crystal & case & theory & remark & quadrupole coupling eQVzz/h of ²⁷Al [MHz] & net spin on the atom (in its Voronoi cell) [electrons] \\
\hline
AlN & Zn_Al-Zn_Al, charge 0, spin 1, about Cs symmetry, nucleus: Al with 4 N at 1.87 to 1.90 Å, 2.91 Å from the atom with the most spin & PBEsol on HSE06 geometries & not a gapped ground state in this method; sensitive to the k-mesh & 3.72 & -0.001 \\